Calculated properties

Formula & Space group & Theory & Formation energy [eV/atom] & observed \\
\hline
Br$_2$Cl$_4$Cs$_2$Np & I4/mmm & r2SCAN+U & -2.17 & - \\
K3Pu2ZrSe6 & C2/m & r2SCAN+rVV10 & -1.75 & - \\
Ba$_2$In$_7$Al intermetallic & P$\bar{4}$m2 & DFT-r2SCAN & -0.47 & - \\
Y$_6$PdZn$_5$ intermetallic & Immm & DFT-r2SCAN & -0.47 & - \\
NiCu3 & R-3m & DFT-r2SCAN & 0.02 & - \\
Sc$_6$Fe$_2$Ir intermetallic & Immm & DFT-r2SCAN & -0.27 & - \\
Sc$_3$Zn$_3$Al$_2$ intermetallic & Cmcm & DFT-r2SCAN & -0.41 & - \\
As$_{16}$Ca$_{11}$Si$_9$ & P1 & DFT-r2SCAN & -0.86 & - \\
K2SrBe2Cl8 & R-3m & DFT-r2SCAN & -2.13 & - \\
CeAgBiS4 & Imma & r2SCAN+rVV10 & -1.02 & - \\
TiPtAuAl intermetallic & F$\bar{4}$3m & DFT-r2SCAN & -0.73 & - \\
CrRh$_6$Ir$_2$ intermetallic & C2/m & DFT-r2SCAN & -0.07 & - \\
NaCuZr2F11 & P-1 & r2SCAN+U & -3.50 & - \\
CsIr(PO4)2 & R-3 & DFT-r2SCAN & -1.89 & - \\
Co$_5$Si (cobalt silicide) & Pmmn & DFT-r2SCAN & -0.09 & - \\
Sr$_3$In$_2$Ga$_9$ intermetallic & Immm & DFT-r2SCAN & -0.40 & - \\
Ca$_2$FeO$_4$ (calcium iron oxide) & I4/mmm & r2SCAN+U & -2.53 & - \\
Ni9GaB8 & Cmcm & DFT-r2SCAN & -0.24 & - \\
Ba$_2$Rh$_2$Ir$_3$B$_4$ (barium rhodium iridium boride) & Fmmm & DFT-r2SCAN & -0.56 & - \\
Hf$_5$MoZn$_4$ intermetallic & P4/mmm & DFT-r2SCAN & -0.23 & - \\
Pb$_2$LaAgS$_4$ (lead lanthanum silver sulfide) & Cmcm & r2SCAN+rVV10 & -1.10 & - \\
Na2Si2O5 & Pna21 & DFT-r2SCAN & -2.73 & Na2Si2O5 (SOL-A): formation enthalpy -590.36 kcal/mol (298 K) \\
K$_3$Pb$_2$Cl$_8$ (potassium lead chloride) & P$\bar{1}$ & r2SCAN+rVV10 & -1.67 & - \\
Sc3Co6P5 & Pmmn & DFT-r2SCAN & -0.95 & - \\
K$_3$Ce$_2$NpSe$_6$ (potassium cerium neptunium selenide) & C2/m & r2SCAN+rVV10 & -1.96 & - \\
SrPd$_5$Sn$_3$ intermetallic & Cmcm & DFT-r2SCAN & -0.61 & - \\
Ni$_2$Rh$_3$Cu intermetallic & C2/c & DFT-r2SCAN & 0.06 & - \\
Rh$_2$Ga$_5$ intermetallic & C2/c & DFT-r2SCAN & -0.49 & - \\
C$_{17}$H$_{13}$ClN$_4$O & P$\bar{1}$ & r2SCAN+rVV10 & -0.04 & - \\
Cs3MoSe3 & C2/m & r2SCAN+rVV10 & -1.12 & - \\
Pd$_2$Ga$_2$Al intermetallic & P$\bar{3}$m1 & DFT-r2SCAN & -0.64 & - \\
Ca$_2$ZnSnF$_8$ (calcium zinc tin fluoride) & P2/m & DFT-r2SCAN & -3.27 & - \\